First-principles data

| Formula | Symmetry | Case | Functional | Remark | Result |
|---|---|---|---|---|---|
| Na₂CdF₆ (sodium cadmium fluoride) | Fm3̄m | - | rSCAN | doubtful: a missing or small moment may come from starting with too little spin, or none | N(E) within ~0.2 eV of EF 0.751 states/eV per atom |
| Zr2TiAg3Zn3In3 | Cmm2 | - | MACE-MPA-0 (machine-learned potential) | - | B0 84 GPa |
| Nb-Rh-Ga compound NbRh₃Ga₂ | P4/mmm | - | HSEsol | - | average volume per atom 13.8 A^3/atom |
| MgCd₂SSe₂ | P3m1 | - | PBE0 | - | calculated bandgap energy 1.76 eV |
| Ba-Ag compound Ba₂Ag | Amm2 | - | DFT-LDA | doubtful: it includes the strain energy of another functional's geometry | E_form -0.05 eV per atom |
| Pb₂Ge₃SeTe₄ | Imm2 | - | r2SCAN meta-GGA | - | average volume per atom 30.6 A^3/atom |
| Co-Al compound CoAl₂ | Cmcm | - | HSE12s | without LO-TO splitting | highest phonon wavenumber at q = 0 (without LO–TO splitting) 487 cm^-1 |
| W-Ru-Ni compound WRuNi₂ | I4̄m2 | - | PET-OMat-S (machine-learned potential) | - | second-order elastic constant C44 126.6 GPa; Poisson's ratio νH in the Hill approximation 0.321; polycrystalline longitudinal elastic wave velocity vl 5.417 km s⁻¹; transverse elastic wave velocity in the polycrystal 2.784 km s⁻¹; Debye temperature (elastic) 396.3 K |
| Mg-Au-Zn compound MgAuZn₂ | P4/mmm | - | SevenNet-0 (machine-learned potential) | - | E_form -0.27 eV per atom |
| hcp Au | P63/mmc | - | HISS | - | N(E) within ~0.2 eV of EF 0.249 states/eV per atom |
| Cd₂PAt | I4̄2d | - | r²SCAN-L | - | E_form -0.40 eV per atom |
| Co2Si | Fm-3m | -1% biaxial strain in the (001) plane | r²SCAN+rVV10 | - | N(E) within ~0.2 eV of EF 1.219 states/eV per atom; average band velocity magnitude at EF 3.262 10⁵ m/s; spin polarization near the Fermi level -54.26 %; maximum atom-resolved spin moment 0.407 μ_B; ΔE vs. the undeformed cell 2.022 meV atom⁻¹; average in-plane stress (tensile positive) -2.926 GPa |
| Ba2BiTaO6 | C2/m | +1% uniaxial strain along [001] | DFT (PBEsol) | - | wavenumber of the lowest-lying optical phonon at the Brillouin zone centre (negative if imaginary) 64.04 cm^-1; average high-frequency dielectric constant 5.693; orientationally averaged refractive index in the long-wavelength limit 2.386 |
| Ge₂Sn | I4̄m2 | - | DFT (PBEsol) | without LO-TO splitting | highest phonon wavenumber at q = 0 (without LO–TO splitting) 247 cm^-1 |
| SrPbO₃ (strontium lead oxide) | C2/m | - | r2SCAN meta-GGA | without LO-TO splitting | highest phonon wavenumber at q = 0 (without LO–TO splitting) 601 cm^-1 |
| Ba2MgS2Cl2 | I4/mmm | - | DD-RSH-CAM | - | calculated bandgap energy 4.56 eV |
| As₃P | P3̄m1 | - | RPA@r²SCAN | - | E_form 0.03 eV per atom |
| BaSrMg3O5 | Imm2 | - | DFT-LDA | - | average high-frequency dielectric constant 3.915; orientationally averaged refractive index in the long-wavelength limit 1.979 |
| CsPbBr3 | R-3c | +3% biaxial strain in the (0001) plane | ωB97X | - | calculated lowest direct bandgap 6.634 eV; ΔE vs. the undeformed cell 7.364 meV atom⁻¹; average in-plane stress (tensile positive) 0.981 GPa |
| Ru-Cu-Al compound Ru₂CuAl₃ | P3m1 | same cell size and shape as Ag₂CuAl₃ | rMS-RPBEl | - | N(E) within ~0.2 eV of EF 0.656 states/eV per atom |
| K₂CdSnBr₆ (potassium cadmium tin bromide) | R3 | - | r2SCAN meta-GGA | - | E_form -1.46 eV per atom |
| Na2LiAg2AuC6 | C2 | - | DFT-LDA | - | directional harmonic mean hole mass ⟨1/mh*⟩⁻¹ 1.724 mₑ; mixing enthalpy with respect to R32 Na₂LiAg₃C₆ and R32 Na₂LiAu₃C₆ -1.151 meV atom⁻¹ |
| Ag-Au compound Ag₂Au | Cmcm | - | DFT (PBEsol) | - | λ 0.166; mean free path of electrons at 300 K 33.98 nm |
| Ti-Pd-Al compound TiPdAl | P6₃/mmc | -1% isotropic strain within the (0001) plane | HSE06 hybrid DFT | - | N(E) within ~0.2 eV of EF 0.516 states/eV per atom |
| Ca-Mg-Sc-Ag compound CaMg₃Sc₂Ag₆ | I4mm | - | PET-OMAD-S (machine-learned potential) | - | Hill shear modulus 21.59 GPa; polycrystalline Young's modulus (Hill) 58.08 GPa; maximum phonon frequency at Γ (simulation cell) 234.2 cm^-1; mixing enthalpy with respect to P4/mmm Ca₂ScAg₃ and P4/mmm Mg₂ScAg₃ 8.659 meV atom⁻¹; Poisson's ratio νH in the Hill approximation 0.345; polycrystalline longitudinal elastic wave velocity vl 3.881 km s⁻¹ |
| BaMgO2 | Pnma | - | rigid-ion Morse (force field) | - | wavenumber of the lowest-lying optical phonon at the Brillouin zone centre (negative if imaginary) 33.40 cm^-1 |
| TiTaSi₂ (titanium tantalum silicide) | P2/m | - | r2SCAN meta-GGA | doubtful: it includes the strain energy of another functional's geometry | E_form -0.15 eV per atom |
| CdPb₃Sn₂S₆ (cadmium lead tin sulfide) | Pm | - | SOGGA | - | average volume per atom 23.8 A^3/atom |
| TiV₂SiC₄ | Pmm2 | - | r2SCAN meta-GGA | - | N(E) within ~0.4 eV of EF 0.441 states/eV per atom; maximum phonon frequency at Γ (simulation cell) 767.6 cm^-1; mixing enthalpy with respect to Pmm2 TiSi₃C₄ and Pmm2 TiV₃C₄ 78.61 meV atom⁻¹ |
| Ba₄S₃O | C2/m | - | DD-PBE0 | - | calculated lowest direct bandgap 3.669 eV |
| Al5PSb4 | I-4 | +2.4% biaxial strain in the (001) plane, other dimensions held | r2SCAN meta-GGA | - | ΔE vs. the undeformed cell 13.06 meV atom⁻¹; average in-plane stress (tensile positive) 3.019 GPa |
| NaLa₂NbO₆ (sodium lanthanum niobium oxide) | R3 | - | DFT (PBEsol) | - | E_form -3.03 eV per atom |